Computed values

Task: estimate the r2SCAN result for P in place of Si at the Σ = 5 (310) symmetric tilt grain boundary (tilt axis [001]) in fluorite NiSi2 (replacing silicon 1.2 Å from the grain-boundary plane, one solute atom for every 0.92 nm²) (remark: not checked against measurements).
Answer: segregation energy from a substitutional site in bulk NiSi2 (negative if bound) -0.43 eV